First-principles data

When bis(diethylamino)silane adsorbed on a full inhibitor layer of aniline (bound by aniline → C6H6N* + ½ H2; 5.4 per nm²), less one molecule per cell, on clean Cu(111) (1.48 nm² cell) is calculated with transition-state theory on optB88-vdW//r2SCAN+rVV10 (remark: not checked against measurements; with estimated vibrations), the log10 of the molecular desorption rate constant in s⁻¹ at 150 °C is 10.7 and the log10 of the molecular desorption rate constant in s⁻¹ at 250 °C is 12.3.
When the reaction Ru(tmm)(CO)3 → Ru(tmm)(CO)2* + CO (Ru(tmm)(CO)3 = tricarbonyl(trimethylenemethane)ruthenium) at a full inhibitor layer of (dimethylamino)trimethylsilane (bound by SiMe3(NMe2) + H* → SiC3H9* + C2H7N; 2.3 per nm²), less one molecule per cell, on rutile SnO2(110) terminated by 4.7 terminal and 4.7 bridging OH groups per nm² (1.29 nm² cell, gas at 10 Pa) is calculated with transition-state theory on r2SCAN+rVV10 (remark: not checked against measurements; an unconfirmed saddle; sensitive to the slab's thickness; with estimated vibrations), the log10 of the site-normalised net rate (s⁻¹) at 150 °C, parallel reactions not considered is -13.1, the log10 of the site-normalised net rate (s⁻¹) at 250 °C, parallel reactions not considered is -10.5 and the log10 of the site-normalised net rate (s⁻¹) at 350 °C, parallel reactions not considered is -8.8.
When the reaction O-H* + Ru(PhEt)(Et-chd) → O-Ru(PhEt)(Et-chd·H)* (Ru(PhEt)(Et-chd) = (1-ethyl-1,4-cyclohexadiene)(ethylbenzene)ruthenium) on Mo native oxide, modeled as a-MoO3 with 4.1 OH/nm² (1.46 nm² cell) is calculated with rev-vdW-DF2//r2SCAN+rVV10 (remark: not checked against measurements; one patch of a glass that a learned potential made), the energy of the adsorbed products relative to the separated reactants, with surface annealing is -1.50 eV.
When H2 adsorbed on Si(100)-(2×1), with one H on each dimer atom, carrying the product of Si-H* + MoCp2H2 → Si-MoH2(C5H5)* + CpH (1.18 nm² cell) is calculated with r2SCAN+rVV10 (remark: the precursor's own reaction is doubtful), the adsorption-induced change in cell dipole moment, positive with the positive end outward is -0.01 e Å, the ZPE correction to E_ads is 0.03 eV and the harmonic adsorption entropy at 250 °C and 1 bar is -42 J/(mol K).
We ran transition-state theory on r2SCAN+rVV10 on the reaction C7H15F3NSi* → CH2* + C6H13F3NSi* at a full inhibitor layer of (dimethylamino)dimethyl(3,3,3-trifluoropropyl)silane (bound by SiMe2(C2H4CF3)(NMe2) → SiC7H15NF3* + ½ H2; 1.9 per nm²) on clean Ru(0001) (1.57 nm² cell) (remark: this method missed its lab check on layers' densities and losses; with estimated vibrations) and found that its forward Arrhenius activation energy at 250 °C is 0.16 eV, its log10 of the forward pre-exponential factor (in s⁻¹) at 250 °C is 12.7, its base-10 logarithm of the forward rate constant in s⁻¹ at 250 °C is 11.2 and its log10(forward TOF / s⁻¹) at 250 °C, without the back reaction is 11.2.
We ran transition-state theory on r2SCAN+rVV10 on the reaction MoCl5 → MoCl4* + Cl* at a full inhibitor layer of trimethoxy(propyl)silane (bound by Si(nPr)(OMe)3 → SiC6H15O3* + ½ H2; 1.4 per nm²) on clean Co(0001) (1.47 nm² cell, gas at 10 Pa) (remark: not checked against measurements; with estimated vibrations) and found that its log10 A (s⁻¹), reaction from the adsorbed state, 400 °C is 13.2.
When MoCl5 adsorbed on hydrogen-passivated Si0.5Ge0.5(100)-(2×1) surface with a single H on every dimer atom (1.22 nm² cell, gas at 10 Pa) is calculated with transition-state theory on r2SCAN+rVV10 (remark: not checked against measurements; one random arrangement of the alloy), the log10(θ) at adsorption-desorption equilibrium for the intact molecule, 250 °C, reactions ignored is -5.4.
We ran transition-state theory on r2SCAN+rVV10 on the reaction SiH2(NEt2)2 → SiH(NEt2)2* + H* (SiH2(NEt2)2 = bis(diethylamino)silane) at a full inhibitor layer of aniline (bound by aniline → C6H6N* + ½ H2; 2.7 per nm²), less one molecule per cell, on clean W(110) (1.48 nm² cell, gas at 10 Pa) (remark: not checked against measurements; an unconfirmed saddle; assumes that the H is carried off; with estimated vibrations) and found that its log10 of the site-normalised net rate (s⁻¹) at 150 °C, parallel reactions not considered is 4.3, its log10 of the site-normalised net rate (s⁻¹) at 250 °C, parallel reactions not considered is 4.2 and its log10 of the site-normalised net rate (s⁻¹) at 350 °C, parallel reactions not considered is 4.2.
When the reaction N-H* + Hf(MeCp)2Me(OMe) → N-Hf(MeCp)2Me* + MeOH (Hf(MeCp)2Me(OMe) = methoxo(methyl)bis(methylcyclopentadienyl)hafnium) on amorphous Si3N4 with 4.3 F and 4.3 NH per nm² (1.16 nm² cell, gas at 10 Pa) is calculated with transition-state theory on HSE06-D3(BJ)//r2SCAN+rVV10 (remark: r2SCAN+rVV10 missed its lab check on sticking probabilities; its edge-sharing tetrahedra may be unusually reactive; one patch of a glass that a learned potential made; the slab has a lower form; with estimated vibrations), the Ea(from adsorbed state, 250 °C) in the Arrhenius rate law is 1.10 eV, the common logarithm of the forward reaction rate coefficient (per second, from the adsorbed state) at 250 °C is 0.8, the log10 kr (reverse reaction, kr in s⁻¹) at 250 °C is 5.5 and the log10 γ (γ = reaction probability per collision) at 250 °C is -8.1.
We ran transition-state theory on optB88-vdW//r2SCAN+rVV10 on the reaction Ru(tmm)(CO)3 → Ru(tmm)(CO)2* + CO* (Ru(tmm)(CO)3 = tricarbonyl(trimethylenemethane)ruthenium) at a full inhibitor layer of dichlorodimethylsilane (bound by SiMe2Cl2 → SiC2H6Cl* + Cl*; 1.7 per nm²), less one molecule per cell, on clean (100)-oriented TiN surface (1.78 nm² cell, gas at 10 Pa) (remark: not checked against measurements; from a constrained structure, not a true saddle; its electronic state is in doubt; the product can fall back, so it assumes a further step that takes 1 s; with estimated vibrations) and found that its log10 of the site-normalised net rate (s⁻¹) at 150 °C, parallel reactions not considered is -10.2, its log10 of the site-normalised net rate (s⁻¹) at 250 °C, parallel reactions not considered is -10.9 and its log10 of the site-normalised net rate (s⁻¹) at 350 °C, parallel reactions not considered is -11.3.
When (2,4-dimethylpentadienyl)(ethylcyclopentadienyl)ruthenium adsorbed on clean C54-TiSi2(001) surface (1.57 nm² cell, gas at 10 Pa) is calculated with transition-state theory on optB88-vdW//r2SCAN+rVV10 (remark: not checked against measurements; its electronic state is in doubt; the adsorbed molecule has a nearly broken bond; the slab has a lower form), the log10(θ) at adsorption-desorption equilibrium for the intact molecule, 250 °C, reactions ignored is 0.0.
When a full inhibitor layer of CF3C2H4SH (bound by CF3C2H4SH + OH* → C3H4SF3* + H2O) on amorphous HfO2 surface with an OH density of 6.7 nm⁻² (1.19 nm² cell, 3.3 molecules per nm²) is calculated with HSE06-D3(BJ)//r2SCAN+rVV10 (remark: r2SCAN+rVV10 missed its lab check on layers' densities and losses; one patch of a glass that a learned potential made), the reaction energy per molecule, averaged over the layer is -0.33 eV.
When the reaction MoCl5 → MoCl4* + Cl* at a full inhibitor layer of (dimethylamino)trimethylsilane (bound by SiMe3(NMe2) → SiC5H14N* + ½ H2; 1.9 per nm²), less one molecule per cell, on bare cubic TaN(100), distorted (1.54 nm² cell) is calculated with r2SCAN+rVV10 (remark: not checked against measurements; its electronic state is in doubt; the ideal slab's distortion is peculiar to this cell), the transition-state energy relative to the separated reactants is -7.06 eV, the transition-state energy relative to the adsorbed state is 0.73 eV, the transition-state destabilization by the inhibitor (positive if raised), inhibited minus uninhibited surface at their respective best sites is 0.33 eV and the energy of the adsorbed products relative to the separated reactants is -7.93 eV.
When the reaction [C2H3O2]* + Ru(PhEt)(Et-chd) → [C2H3O2]Ru(PhEt)* + Et-chd (Ru(PhEt)(Et-chd) = (1-ethyl-1,4-cyclohexadiene)(ethylbenzene)ruthenium) at a full inhibitor layer of acetic acid (bound by AcOH + OH* → C2H3O2* + H2O; 0.7 per nm²) on methylated amorphous SiO2 with 2.8 Si-CH3/nm² and 1.4 OH/nm² (model of SiOCH) (1.45 nm² cell, gas at 10 Pa) is calculated with transition-state theory on rev-vdW-DF2//r2SCAN+rVV10 (remark: not checked against measurements; crowded by its periodic images; no saddle was found; one patch of a glass that a learned potential made; the products lie above the transition state; the slab may have a lower form; with estimated vibrations), the log10 of the site-normalised net rate (s⁻¹) at 150 °C, parallel reactions not considered is -30.9, the log10 of the site-normalised net rate (s⁻¹) at 250 °C, parallel reactions not considered is -24.2 and the log10 of the site-normalised net rate (s⁻¹) at 350 °C, parallel reactions not considered is -19.6.
When tetrakis(dimethylamido)molybdenum adsorbed on amorphous WO3 with 4.1 OH per nm² (a model of tungsten's native oxide) (1.46 nm² cell) is calculated with r2SCAN+rVV10 (remark: not checked against measurements; one patch of a glass that a learned potential made), the molecular ΔE_ads (negative for binding) is -2.06 eV.
When the reaction O-H* + HfCl4 → O-HfCl3* + HCl at a full inhibitor layer of 3-hexyne (bound by hexyne + H* → C6H11*; 2.8 per nm²), less one molecule per cell, on wurtzite CoO(0001) with 5.7 bridging OH per nm² (a model of native cobalt oxide) (1.40 nm² cell) is calculated with optB88-vdW//r2SCAN+rVV10 (remark: not checked against measurements; from a constrained structure, not a true saddle; the products lie above the transition state; this method nearly closes the oxide's gap), the transition-state energy relative to the separated reactants is -1.96 eV and the transition-state destabilization by the inhibitor (positive if raised), inhibited minus uninhibited surface at their respective best sites is 0.30 eV.